First-principles data

ZrP2O7 (zirconium diphosphate) (Pnnm, no. 58), oxygen monovacancy, site multiplicity 8, Wyckoff letter h, frac. coords 0.2 0.93 0.27 by r²SCAN with HSE06 band edges (remark: further charges may be stable; The perfect crystal gains by a distortion that a defect or a carrier set off in another calculation, so it is probably unstable at 0 K, and these numbers are for the undistorted form) => no. of unpaired e⁻ (charge +2) 0.00, no. of unpaired e⁻ (charge +1) 1, no. of unpaired e⁻ (charge 0) 0.00, no. of unpaired e⁻ (charge -1) 1, no. of unpaired e⁻ (charge -2) 0.00
AlAsO4 (P3121), Si on Al's site by r²SCAN with HSE06 band edges => no. of unpaired e⁻ (charge +1) 0.00, no. of unpaired e⁻ (charge 0) 1, no. of unpaired e⁻ (charge -1) 0.00
Y3CuGeS7 (P63), Sb on Ge's site by r²SCAN with HSE06 band edges => no. of unpaired e⁻ (charge +1) 0.00, no. of unpaired e⁻ (charge 0) 1, no. of unpaired e⁻ (charge -1) 0.00
tetragonal BTO, cobalt dopant on a titanium site by r²SCAN with HSE06 band edges (remark: By its imaginary polar vibration the perfect crystal would distort at 0 K, and these numbers are for the undistorted form) => no. of unpaired e⁻ (charge +2) 3, no. of unpaired e⁻ (charge -1) 4, no. of unpaired e⁻ (charge -2) 3, no. of unpaired e⁻ (charge -3) 2